Computed values

* Ru2PtGa3 (P4/mmm): r2SCAN+rVV10+SOC volume 13.7 Å3/atom
* SrAl2As2 (P63/mmc): DFT (r2SCAN) volume 24.8 Å3/atom
* ZrTi2Pd5 (Imm2): PET-OMat-S (machine-learned potential) volume 16.4 Å3/atom
* LaPtPdGa2 (P4/nmm): DFT (r2SCAN) volume 19.6 Å3/atom
* ordered MgSe0.5Te0.5 (I-42d): PBEsol+D3 volume 29.4 Å3/atom
* ordered Cd0.2Hg0.2Zn0.6Se (Cm): DFT (PBEsol) volume 24.8 Å3/atom
* Fe5Ge3 (Im-3m): DFT (PBEsol) volume 11.3 Å3/atom
* Tl3CdBi (P21/m): DFT (PBEsol) volume 28.0 Å3/atom
* Fe10B4GaGe (I422): DFT (PBEsol) volume 9.9 Å3/atom
* Sr2OsH6 (Fm-3m): hybrid DFT (HSE06) volume 12.2 Å3/atom
* CsRb2Ag3Bi2 (R-3m): PBEsol+D3 volume 33.1 Å3/atom
* Zr2RuOsFe2Sn2 (P-42m): HISS volume 15.7 Å3/atom